{"formula": "Ba2AlSbS2", "sg": "Pnma, #62", "case": "(001)-oriented surface", "xc": "DFT-r2SCAN", "E_vac − E_VBM [eV]": 2.95}
{"formula": "Sr6WO6F6", "sg": "R-3, #148", "xc": "r2SCAN+rVV10", "magnetic moment [μ_B/atom]": 0.00}